First-principles data

Calculations on Hf2NbBi [P4/mmm] with r²SCAN yield an interband ε2 at 3 eV of 17 and an interband ε2 at 5 eV of 11.

With r²SCAN, we obtain for Sr2Ni3CuSb4 [P-4m2] an interband ε2 at 3 eV of 10 and an interband ε2 at 5 eV of 7.1.

Calculations on NbWSi [Pnma] with r²SCAN yield an interband ε2 at 0.5 eV of 98, an interband ε2 at 0.75 eV of 61, an interband ε2 at 1 eV of 40, an interband ε2 at 1.25 eV of 26, an interband ε2 at 1.5 eV of 24 and an interband ε2 at 2 eV of 22.

With r²SCAN, we obtain for Y3Pd2CuAl3 [P-62m] an interband ε2 at 0.5 eV of 57, an interband ε2 at 0.75 eV of 39, an interband ε2 at 1 eV of 35, an interband ε2 at 1.25 eV of 26, an interband ε2 at 1.5 eV of 23 and an interband ε2 at 2 eV of 17.

Calculations on Fe3GaAs [P-6m2] with r²SCAN yield an interband ε2 at 3 eV of 11 and an interband ε2 at 5 eV of 8.7.

Calculations on murchisite (Cr5S6) with r²SCAN yield an interband ε2 at 0.5 eV of 32, an interband ε2 at 0.75 eV of 18, an interband ε2 at 1 eV of 11, an interband ε2 at 1.25 eV of 6.9, an interband ε2 at 1.5 eV of 5.8 and an interband ε2 at 2 eV of 7.4.

Calculations on Ti5Si3N [P63/mcm] with r²SCAN yield an interband ε2 at 0.5 eV of 51, an interband ε2 at 0.75 eV of 36, an interband ε2 at 1 eV of 29, an interband ε2 at 1.25 eV of 24, an interband ε2 at 1.5 eV of 24 and an interband ε2 at 2 eV of 20.

With r²SCAN, we obtain for HfNiPdZn [I-4m2] an interband ε2 at 0.5 eV of 48, an interband ε2 at 0.75 eV of 38, an interband ε2 at 1 eV of 35, an interband ε2 at 1.25 eV of 30, an interband ε2 at 1.5 eV of 28 and an interband ε2 at 2 eV of 23.

Calculations on HfRh5Al4 [P4/mmm] with r²SCAN yield an interband ε2 at 3 eV of 12 and an interband ε2 at 5 eV of 7.2.

With r²SCAN, we obtain for Ni2RhZn [I4/mmm] an interband ε2 at 3 eV of 11 and an interband ε2 at 5 eV of 5.9.

Calculations on YAg6Al2 [P4/mmm] with r²SCAN yield an interband ε2 at 3 eV of 6.3 and an interband ε2 at 5 eV of 5.2.

With r²SCAN, we obtain for Hf4CN3 [Pm-3m] an interband ε2 at 3 eV of 1.6 and an interband ε2 at 5 eV of 4.7.

Calculations on V3Pd [Cmmm] with r²SCAN yield an interband ε2 at 0.5 eV of 115, an interband ε2 at 0.75 eV of 70, an interband ε2 at 1 eV of 55, an interband ε2 at 1.25 eV of 42, an interband ε2 at 1.5 eV of 33 and an interband ε2 at 2 eV of 29.

With r²SCAN, we obtain for Ca2Mg3Ga2 [C2/m] an interband ε2 at 3 eV of 7.5 and an interband ε2 at 5 eV of 3.9.

Calculations on Ba2Rh3 [P-3m1] with r²SCAN+rVV10 yield an interband ε2 at 0.5 eV of 45, an interband ε2 at 0.75 eV of 32, an interband ε2 at 1 eV of 37, an interband ε2 at 1.25 eV of 30, an interband ε2 at 1.5 eV of 25 and an interband ε2 at 2 eV of 12.

With r²SCAN+rVV10, we obtain for SrCu2Sb2O4Se2 [I4/mmm] an interband ε2 at 0.5 eV of 6.0, an interband ε2 at 0.75 eV of 10, an interband ε2 at 1 eV of 8.3, an interband ε2 at 1.25 eV of 6.5, an interband ε2 at 1.5 eV of 4.0 and an interband ε2 at 2 eV of 0.88.

With r²SCAN, we obtain for PtGaSi [P4/nmm] an interband ε2 at 3 eV of 10 and an interband ε2 at 5 eV of 7.1.

Calculations on Sc2MgPd2Zn2 [C2/m] with r²SCAN yield an interband ε2 at 0.5 eV of 82, an interband ε2 at 0.75 eV of 48, an interband ε2 at 1 eV of 37, an interband ε2 at 1.25 eV of 28, an interband ε2 at 1.5 eV of 19 and an interband ε2 at 2 eV of 14.

With r²SCAN+U, we obtain for Sr4CuFe3O12 [Im-3m] an interband ε2 at 0.5 eV of 22, an interband ε2 at 0.75 eV of 7.8, an interband ε2 at 1 eV of 5.7, an interband ε2 at 1.25 eV of 5.9, an interband ε2 at 1.5 eV of 6.5 and an interband ε2 at 2 eV of 3.3.

Calculations on SrZn3Al [I4mm] with r²SCAN yield an interband ε2 at 0.5 eV of 52, an interband ε2 at 0.75 eV of 32, an interband ε2 at 1 eV of 28, an interband ε2 at 1.25 eV of 25, an interband ε2 at 1.5 eV of 19 and an interband ε2 at 2 eV of 20.

With r²SCAN, we obtain for YPd3Cu8 [P3m1] an interband ε2 at 0.5 eV of 121, an interband ε2 at 0.75 eV of 49, an interband ε2 at 1 eV of 32, an interband ε2 at 1.25 eV of 29, an interband ε2 at 1.5 eV of 25 and an interband ε2 at 2 eV of 21.

Calculations on MnRh4AuGa2 [P4/mmm] with r²SCAN yield an interband ε2 at 0.5 eV of 38, an interband ε2 at 0.75 eV of 31, an interband ε2 at 1 eV of 31, an interband ε2 at 1.25 eV of 27, an interband ε2 at 1.5 eV of 24 and an interband ε2 at 2 eV of 21.

With r²SCAN, we obtain for YB2C [P42/mbc] an interband ε2 at 0.5 eV of 99, an interband ε2 at 0.75 eV of 27, an interband ε2 at 1 eV of 20, an interband ε2 at 1.25 eV of 15, an interband ε2 at 1.5 eV of 12 and an interband ε2 at 2 eV of 7.0.

Calculations on LaScNi2P2 [P-3m1] with r²SCAN yield an interband ε2 at 3 eV of 12 and an interband ε2 at 5 eV of 7.9.